With r2SCAN, we obtain for the (20-23) face of Y4Mn3Al5 [P-6m2] a surface energy of 1.41 J/m2.